{"compound": "triclinic OsSi4P4", "space_group": "P1, No. 1", "system": "uniaxial [010] strain of +3%, laterally clamped", "method": "PBEsol", "E_strain [meV per atom]": 11.59, "stress along the uniaxial loading direction (positive for tension) [GPa]": 7.236}
{"compound": "diamond (carbon)", "system": "+2.4% biaxial strain parallel to (110), zero out-of-plane strain", "method": "CAM-B3LYP", "computed direct band gap [eV]": 9.543, "E_strain [meV per atom]": 25.00, "half-trace of the in-plane stress tensor (compression negative) [GPa]": 28.78, "measured": "unstrained C (diamond, Fd-3m): smallest direct gap 7.35 eV"}